Simulation summary

| crystal | method | remark | log10 of the HPL rate constant k∞ in s⁻¹ at 200 °C | log10 of the HPL rate constant k∞ in s⁻¹ at 300 °C | log10 of the HPL rate constant k∞ in s⁻¹ at 400 °C |
|---|---|---|---|---|---|
| gas-phase reaction GaH3 → GaH + H2 | transition-state theory on ωB97M(2)//PBE0-D3(BJ) | not checked against measurements | -13.5 | -8.7 | -5.3 |
| gas-phase reaction Zr(OMe)3(OiPr) → Zr(OH)(OMe)3 + propene | transition-state theory on ωB97M(2)//PBE0-D3(BJ) | not checked against measurements | -16.2 | -11.0 | -7.3 |
| gas-phase reaction HfCl3(NHiPr) → HfHCl3 + HN=CMe2 | transition-state theory on r2SCAN-D4//PBE0-D3(BJ) | not checked against measurements; the saddle lies below the separated products | -4.8 | -0.7 | 1.4 |
| gas-phase reaction GeMe3(StBu) → GeMe3(SH) + Me2C=CH2 | transition-state theory on ωB97M(2)//PBE0-D3(BJ) | not checked against measurements | -13.2 | -8.5 | -5.1 |
| gas-phase reaction Se(NEtMe)2 → Se(NHMe)(NEtMe) + C2H4 | transition-state theory on ωB97M-V//PBE0-D3(BJ) | not checked against measurements | -17.4 | -12.0 | -8.2 |
| gas-phase reaction Ti(NMe2)4 → TiH(NMe2)3 + MeN=CH2 | transition-state theory on PBE0-D3(BJ) | not checked against measurements | -10.1 | -6.0 | -3.1 |
| gas-phase reaction Ga(NEt2) → Ga(NHEt) + C2H4 | transition-state theory on r2SCAN-D4//PBE0-D3(BJ) | not checked against measurements; a lower saddle may have been missed | -15.8 | -10.7 | -7.1 |
| gas-phase reaction W(OtBu)6 → W(OH)(OtBu)5 + Me2C=CH2 | transition-state theory on PBE0-D3(BJ)//ωB97M-V | not checked against measurements | -7.7 | -4.0 | -1.4 |